First-principles data

With r2SCAN + SOC, we obtain for monoclinic InAgSeS (Cc) (remark: The undoped crystal's own electrons and holes change the coefficient by 10 μV/K or more up to 10¹⁹ per cm³ at 900 K, and the second set's often at heavier doping and lower temperature too. Those values, of which some even have their sign reversed, hang on the gap, and on giving electrons and holes the same relaxation time. r2SCAN usually makes a gap too narrow. HSE06 gives these bands a gap of 1.22 eV) an undoped Seebeck coefficient at 600 K in the density-of-states scattering model of -534 μV/K and an undoped Seebeck coefficient at 900 K in the density-of-states scattering model of -343 μV/K.

With HSE06 + SOC, we obtain for electrons as charge carriers in monoclinic Bi₂Ba₄O (P2₁/m) a peak thermoelectric power factor per relaxation time at 300 K for a thermopower magnitude of 100 μV/K or more of 1.5 ×10¹⁰ W/(m K² s) and a peak thermoelectric power factor per relaxation time at 600 K for a thermopower magnitude of 100 μV/K or more of 7.6 ×10¹⁰ W/(m K² s).

With r2SCAN, we obtain for monoclinic ordered In₀.₁₂₅Ga₀.₈₇₅N (Cm) (remark: signs depend on the cell's orientation) an EO coefficient r11 of 0.75 pm/V, an EO coefficient r21 of -0.48 pm/V, an EO coefficient r31 of -0.47 pm/V, an EO coefficient r62 of -0.19 pm/V, an EO coefficient r53 of -0.19 pm/V and an EO coefficient r42 of 0.11 pm/V.

With r2SCAN, we obtain for tetragonal aluminum monoxycarbide (I-42d) (T = 300 K) a lattice thermal conductivity κL of an individual 100 nm crystallite along the a axis of 26 W m-1 K-1, a lattice thermal conductivity along the b axis within a single 100 nm grain of 26 W m-1 K-1 and an intragrain lattice thermal conductivity along c for a grain size of 100 nm of 28 W m-1 K-1.

With r2SCAN + SOC, we obtain for orthorhombic Bi₂Ca (Cmcm) (remark: The undoped crystal's own electrons and holes change the coefficient by 10 μV/K or more up to 10²¹ per cm³ at 300 K, up to 10²¹ at 600 K and up to 10²¹ at 900 K, and the second set's often at heavier doping and lower temperature too. Those values, of which some even have their sign reversed, hang on the overlap, and on giving electrons and holes the same relaxation time. r2SCAN can close a real gap) a Seebeck coefficient Sc of the undoped material at 300 K of -27 μV/K, a Seebeck coefficient Sc of the undoped material at 600 K of -40 μV/K and a Seebeck coefficient Sc of the undoped material at 900 K of -43 μV/K.

With r2SCAN, we obtain for monoclinic Ru₃YbBa₄O₁₂ (Cm) (T = 300 K) a 50% thermal conductivity accumulation frequency at 100 nm grain size of 58 cm⁻¹ and a 90% thermal conductivity accumulation frequency at 100 nm grain size of 195 cm⁻¹.

Calculations on Gd2Cl3 (C2/m) with r2SCAN+rVV10 yield an average Gd vibrational frequency ωav of 102 cm⁻¹ and an average Cl vibrational frequency ωav of 179 cm⁻¹.

With HSE06 + SOC, we obtain for holes in rhombohedral AlGeSe (R-3m) a Seebeck coefficient at 300 K and a carrier concentration of 1e+18 cm⁻³ of 397 μV/K, a Seebeck coefficient at 300 K and a carrier concentration of 1e+19 cm⁻³ of 201 μV/K and a Seebeck coefficient at 300 K and a carrier concentration of 1e+20 cm⁻³ of 57 μV/K.